Compound  Space group  expt.  Method  Result
BaSr2Be4Si4B4O21  Pmn21  -  r2SCAN  crystal density 3.87 g/cc; cohesive energy 6.45 eV/atom
Rh3Bi2S2  R-3m  -  r2SCAN  crystal density 9.72 g/cc; formation energy ΔEcp relative to the most competing phases 56 meV atom⁻¹; cohesive energy 4.21 eV/atom; density of states at the Fermi level 0.47 per eV per atom
Sr3LaBi3  Cc  -  r2SCAN+rVV10  crystal density 6.73 g/cc; formation energy ΔEcp relative to the most competing phases -32 meV atom⁻¹; cohesive energy 3.72 eV/atom
Hf3Al3C5  R3m  -  r2SCAN  crystal density 8.56 g/cc; formation energy ΔEcp relative to the most competing phases 29 meV atom⁻¹; cohesive energy 6.86 eV/atom; density of states at the Fermi level 0.08 per eV per atom
YB2C2  I4/mcm  -  r2SCAN  crystal density 4.37 g/cc; formation energy ΔEcp relative to the most competing phases 13 meV atom⁻¹; cohesive energy 6.86 eV/atom; density of states at the Fermi level 0.15 per eV per atom
ScPtAl  Pnma  -  r2SCAN  crystal density 8.46 g/cc; formation energy ΔEcp relative to the most competing phases -94 meV atom⁻¹; cohesive energy 5.67 eV/atom; density of states at the Fermi level 0.44 per eV per atom
CdV2O6  Cmce  CdV2O6 (C2/m): density = 4280 kg/m³  r2SCAN+D4  crystal density 4.14 g/cc
Y2Sc3Se5  P3m1  -  r2SCAN  crystal density 5.36 g/cc; formation energy ΔEcp relative to the most competing phases 11 meV atom⁻¹; cohesive energy 5.19 eV/atom; density of states at the Fermi level 0.31 per eV per atom
Fe3Al2Si3  P-4n2  -  r2SCAN  crystal density 5.21 g/cc; formation energy ΔEcp relative to the most competing phases 127 meV atom⁻¹; cohesive energy 4.56 eV/atom
Be2Si2C3  I-4m2  -  r2SCAN+rVV10  crystal density 2.99 g/cc; formation energy ΔEcp relative to the most competing phases 172 meV atom⁻¹; cohesive energy 5.93 eV/atom
HfNb  Pm-3m  -  r2SCAN  crystal density 11.08 g/cc; formation energy ΔEcp relative to the most competing phases 148 meV atom⁻¹; cohesive energy 6.25 eV/atom; density of states at the Fermi level 1.36 per eV per atom
PtVB5P6O26  P2  -  r2SCAN  crystal density 3.29 g/cc; formation energy ΔEcp relative to the most competing phases 51 meV atom⁻¹; cohesive energy 5.79 eV/atom
Ni5Be4Si4  P-43m  -  r2SCAN  crystal density 5.06 g/cc; formation energy ΔEcp relative to the most competing phases 103 meV atom⁻¹; cohesive energy 4.74 eV/atom; density of states at the Fermi level 0.43 per eV per atom
Cs2H  Pbcn  -  r2SCAN+rVV10  crystal density 3.12 g/cc; cohesive energy 1.40 eV/atom; density of states at the Fermi level 0.398 per eV per atom
Zr2BS  P63/mmc  -  PBEsol  crystal density 5.85 g/cc; formation energy ΔEcp relative to the most competing phases 30 meV atom⁻¹; density of states at the Fermi level 0.48 per eV per atom
MgInTeI  R3m  -  r2SCAN+rVV10  crystal density 4.46 g/cc; formation energy ΔEcp relative to the most competing phases 124 meV atom⁻¹; cohesive energy 2.79 eV/atom